Computed values

compound; symmetry; case; functional; remark; ²⁹Si isotropic hf coupling (Axx + Ayy + Azz)/3 [MHz]; A_dip(²⁹Si) (A∥ = A_iso + 2A_dip) [MHz]
4H-SiC; P63mc; Mg on Si's site next to O on C's site, 4H polytype, charge +1, spin 1/2, on the hexagonal site of C and the quasi-cubic site of Si, about C1 symmetry, nucleus: Si with 4 C at 1.85 to 1.89 Å, 1.85 Å from the atom with the most spin, the lower in isotropic coupling's size of 2 such; DD-PBE0 on HSE06 geometries; the isotropic part lacks core polarization; 24.8; 0.37
c-silicon; -; substitutional Au impurity complexed with Fe at an interstitial site, charge -1, spin 2, about Cs symmetry, nucleus: Si with 4 Si at 2.36 Å, 6.05 Å from the atom with the most spin, mean of 2 alike; DD-PBE0 on HSE06 geometries; "the ground state is unsure; the isotropic part lacks core polarization"; -5.43; -0.60